{"formula": "tetragonal WFe2AuN", "sg": "P4/mmm", "xc": "PBEsol+SOC", "remark": "not the ground state", "calculated band gap [eV]": 0.00}
{"formula": "trigonal ordered In0.5Ga0.5As0.25Sb0.75", "sg": "P3m1", "xc": "LAK", "calculated band gap [eV]": 0.00}